| compound | system | method | remark | result |
|---|---|---|---|---|
| amorphous In-Zn oxide (In:Zn = 1:2) | O atom (neighbours Zn at 1.96 Å (which has 4 O), Zn at 1.97 Å (4 O), Zn at 2.01 Å (4 O), Zn at 2.02 Å (4 O); 2.6 Å from the defect) at interstitial H (charge 0; as H on metal; nearest metals Zn at 1.7 Å, In at 2.4 Å, Zn at 2.8 Å, In at 2.9 Å and Zn at 3.1 Å) | HSE06 on r²SCAN geometries | a learned potential made the glass; the structure isn't a minimum in HSE06; this form is never the stable one in HSE06 | isotropic ¹⁷O hyperfine coupling -23.6 MHz; principal ¹⁷O hyperfine value (smallest in size) -7.3 MHz; principal ¹⁷O hyperfine value (middle in size) -7.4 MHz; principal ¹⁷O hyperfine value (largest in size) -56.2 MHz |
| SiMe3(NMe2) adsorbed on α-cristobalite SiO2(101) with 4.9 F per nm² | coverage 0.61 per nm², intact | r²SCAN+rVV10 | - | deformation energy of the surface 1.59 eV; deformation energy of the adsorbate 0.34 eV; interaction energy of the deformed adsorbate and surface -2.51 eV; nonlocal dispersion term of the adsorption energy -0.47 eV |
| reaction Ni(dmap)2(g) + 1/3 Si3H8(g) → NiSi(s) + 2 CH3N(CH3)CH2C(CH3)O(g) + 7/3 H2(g) | dmap: 1-dimethylamino-2-propoxide | optB88-vdW//rev-vdW-DF2 | this method missed its lab check, putting depositions too far uphill | electronic reaction energy 0.03 eV; reaction free energy with each gas at 1 bar (200 °C) -2.69 eV; reaction free energy with each gas at 1 bar (300 °C) -3.18 eV; reaction free energy with each gas at 1 bar (400 °C) -3.66 eV |
| gas-phase reaction Ru(chd)(CO)2 + Si(OH)(CH3)(OSiH3)2 → RuH(OSi(CH3)(OSiH3)2)(chd)(CO)2 | second reactant: a molecular model of a silanol beside a methyl; surface modeled: a low-k organosilicate; chd: 1,3-cyclohexadiene | PW6B95-D3(BJ)//ωB97X-D3(BJ) | not checked against measurements; the new group bends back onto the metal, which a surface may not allow | reaction enthalpy at 298 K -49.4 kJ/mol |